Simulation summary

Compound	Symmetry	Case	Method	Remark	Result
TiSn3S8	P2/m	2D sheet, 1L nanosheet	r2SCAN	-	conduction-band effective mass 0.45 m_e
4Ha-NbSe2	-	tellurium-for-selenium substitution (site 3 of 4), sublattice concentration 1/24	r²SCAN-L	-	DOS within ~0.4 eV of EF 0.754 states/eV per atom
Co2AuTe4	I4_1/amd	neutral antisite tellurium on the gold sublattice, pure-element reservoirs, 28-atom supercell	r2SCAN	-	defect formation energy 1.90 eV
NiCuAl3	P3m1	neutral Cu-on-Ni antisite, 30-atom cell, from the pure elements	SCAN+rVV10	doubtful: it includes the strain energy of another functional's geometry	defect formation energy 1.17 eV